Calculated properties

compound & case & functional & remark & log10(k/s⁻¹) from the adsorbed state at 250 °C \\
\hline
a-SiO$_2$ (4.1 OH/nm²) & reaction [C6H4N3]* + Ru(tmm)(CO)3 → [C6H4N3]Ru(tmm)(CO)2* + CO (Ru(tmm)(CO)3 = tricarbonyl(trimethylenemethane)ruthenium) at a full inhibitor layer of benzotriazole (bound by benzotriazole + OH* → C6H4N3* + H2O; 2.1 per nm²), less one molecule per cell,, 1.45 nm² surface unit cell, gas-phase pressure of 10 Pa & transition-state theory on ωB97M-V//r2SCAN+rVV10 & not checked against measurements; a lower path may exist; an unconfirmed saddle; one patch of a glass that a learned potential made; the reference layer relaxed to a lower form; the slab has a lower form; with estimated vibrations & -6.1 \\